First-principles data

1. SrTaO2N in P4/mbm: DFT (r2SCAN) mass density 8.05 g/cm³, decomposition energy (negative if stable) 54 meV atom⁻¹, crystal binding energy relative to isolated atoms 6.67 eV/atom
2. rubidium chromium fluoride RbCrF$_{4}$ in C2/c: r²SCAN+U ΔE$_{f}$ -3.11 eV/atom
3. cobalt zinc phosphide CoZn$_{6}$P$_{4}$ in P-43m: DFT (r2SCAN) ΔE$_{f}$ -0.06 eV/atom
4. La5Os4Cu4Br2 in P-3m1: DFT (PBE) ΔE$_{f}$ -0.48 eV/atom
5. sodium scandium zirconium selenide Na$_{3}$Sc$_{3}$Zr$_{2}$Se$_{10}$ in Cm: r²SCAN+rVV10 mass density 4.27 g/cm³, decomposition energy (negative if stable) 38 meV atom⁻¹, crystal binding energy relative to isolated atoms 4.77 eV/atom
6. tungsten ruthenium boride WRuB$_{2}$ in Pmc2$_{1}$: DFT (r2SCAN) mass density 12.69 g/cm³, decomposition energy (negative if stable) 138 meV atom⁻¹, crystal binding energy relative to isolated atoms 6.89 eV/atom, total DOS at the Fermi energy 0.54 per eV per atom
7. Ca2CrRuO6 in P2_1/c, #14: DFT (r2SCAN) mass density 4.98 g/cm³, decomposition energy (negative if stable) 32 meV atom⁻¹, crystal binding energy relative to isolated atoms 5.50 eV/atom, total DOS at the Fermi energy 0.27 per eV per atom
8. cesium lanthanum bismuth fluoride Cs$_{2}$La$_{3}$Bi$_{3}$F$_{20}$ in Fmm2: hybrid DFT (HSE06) magnetization M 0.00 μB per atom
9. intermetallic MgZr$_{5}$ in R-3m: DFT (r2SCAN) volume 22.9 Å3/atom
10. intermetallic CsCa$_{4}$Bi$_{3}$ in P4/mmm: DFT (PBE) theoretical band gap 0.18 eV
11. Tl2CoBr4 in P21/m: PBEsol+DMFT at 600 K, paramagnetic largest DMFT instantaneous on-site magnetic moment (z component) 2.88 μ_B, largest PM-state long-lived site magnetic moment along one axis calculated with DMFT 2.9 μ_B, DMFT band gap in the paramagnetic phase 3.0 eV
12. elpasolite cesium sodium yttrium chloride: DFT (PBE) bulk modulus 18 GPa
13. intermetallic Sr$_{2}$AuIn$_{7}$ in P4mm: DFT (r2SCAN) magnetization M 0.00 μB per atom
14. beryllium fluoride in C2/c: DFT (r2SCAN) ΔE$_{f}$ -3.50 eV/atom [measured: BeF2 (α (hexagonal, α-quartz type)): formation enthalpy -245.4 kcal/mol (298 K, calorimetry plus transition enthalpy)]
15. ordered Rb$_{0.2}$K$_{0.8}$Cl in Pmmm: r²SCAN+rVV10 volume 34.7 Å3/atom
16. Rb3NiO2(CO3) in P-1: r²SCAN+U magnetization M 0.00 μB per atom
17. cesium orthoborate in Cmcm, NM calculation: DFT (PBE) mass density 4.20 g/cm³, crystal binding energy relative to isolated atoms 4.37 eV/atom
18. demicheleite-(Br) (bismuth sulfobromide): r²SCAN+rVV10 mass density 6.49 g/cm³, decomposition energy (negative if stable) -41 meV atom⁻¹, crystal binding energy relative to isolated atoms 3.02 eV/atom [measured: density 6.83 g/cm³ (298 K, X-ray)]
19. CrSbO4 in Cmmm: spin-polarised G0W0@HSE06 HSE06+G0W0 offset of the lowest empty d level above the conduction band minimum 0.02 eV
20. Cs$_{2}$ZnRu(CN)$_{6}$ in Fm-3m: r²SCAN+rVV10 rigidity modulus 10 GPa, modulus of elasticity 29 GPa
21. CaWMoO7 in P1, #1: hybrid DFT (HSE06) theoretical minimum direct band gap 3.17 eV
22. Rb3LiPb2O6 in C2/m: r²SCAN+rVV10 bulk modulus 76 GPa
23. cobalt beryllium arsenide CoBeAs in Pnma: DFT (r2SCAN) volume 11.4 Å3/atom
24. EuIr2B2 in Fddd: DFT (r2SCAN) maximum local moment m$_{max}$ 6.71 μ_B, magnetization 1.07 T, abs((N_↑ − N_↓)/(N_↑ + N_↓)) at E$_{F}$ 63 %, E(lowest non-FM order) − E(FM) 8 meV per magnetic atom